DFT results

Task: estimate the DFT-r2SCAN result for F on O's site next to S on O's site in monoclinic HfO2 (P21/c) (charge -1, on the O site with 3 Hf at 2.04 to 2.14 Å).
Answer: Bader effective charge of an individual Hf atom at a distance of 4.3 Å from the defect center 2.53 e, Bader effective charge of an individual Hf atom at a distance of 4.9 Å from the defect center 2.64 e, Bader effective charge of an individual Hf atom at a distance of 5.0 Å from the defect center 2.63 e and Bader effective charge of an individual Hf atom at a distance of 5.1 Å from the defect center 2.63 e